First-principles data

formula & space group & functional & Debye temperature from elastic wave velocities [K] \\
\hline
Mg6InBi5 & P-1 & PBEsol & 153.8 \\
TiCuAl & P-6m2 & PBEsol & 519.0 \\
Y2CrCo2Al & C2/m & PET-OMat-S (machine-learned potential) & 301.4 \\
La2Mn2CGe2 & C2/m & PBEsol & 328.5 \\